CeRh (Cmcm)
functional: r²SCAN
theoretical density: 9.34 g/cm3
decomposition energy (negative if stable): -62 meV per atom
cohesion energy: 5.50 eV per atom
density of states at the Fermi energy: 1.42 per eV per atom

AlGaSr (Pnma, orthorhombic)
functional: r²SCAN
planar-surface α_s: 43 %
LSPR quality factor −ε′/ε″ (λ = 300 nm): 1.16
reflectance (300 nm): 67 %
visible light transmission (VLT) at 10 nm film thickness: 13 %

Al7Ca3Li2 (R-3m, rhombohedral)
functional: GGA-PBEsol
logarithmic average phonon frequency ω_log: 23.0 meV
λ_ep⟨(ħω)²⟩: 232 meV²

Li3HS (P4/mbm, tetragonal)
functional: r2SCAN+rVV10
theoretical density: 1.63 g/cm3
decomposition energy (negative if stable): 51 meV per atom
cohesion energy: 3.10 eV per atom

LaSeF (P63/mmc, hexagonal)
functional: r²SCAN
r2SCAN electronic dielectric constant: 5.80

Ca4F7 (Immm, orthorhombic)
functional: the Bethe-Salpeter equation (on r2SCAN's bands)
BSE binding energy of the lowest singlet exciton: 0.887 eV
E(first bright exciton) − E(S_1): 0.000 meV
E(first non-dark singlet) − E(S_1): 0.000 meV
total oscillator strength of the first bright excitonic transition: 1.53 per nm³
lowest bright exciton oscillator strength for optimally polarised light: 4.6 per nm³
singlet–triplet energy gap ΔE_ST: 1620.8 meV

KNbO3 (R-3)
functional: HSE
theoretical band-gap energy: 5.50 eV

Ir2ZnS4 (Fd-3m, cubic)
functional: HSE
theoretical band-gap energy: 2.13 eV